First-principles data

PBEsol predicts that YSi<sub>2</sub>TaO<sub>8</sub> (I-4m2) (+3% [001]/[110] shear strain) has an energy relative to the unstrained cell of 2.919 meV/atom and a shear stress of 2.830 GPa.

PET-MAD-S 1.6 (machine-learned potential) predicts that the rubidium gold copper oxide Rb<sub>6</sub>AuCuO<sub>2</sub> (P-6m2) ((0001)-plane biaxial strain: +3.6%, cell clamped out of plane) has an energy relative to the unstrained cell of 5.368 meV/atom and a mean in-plane stress, positive in tension of 0.628 GPa.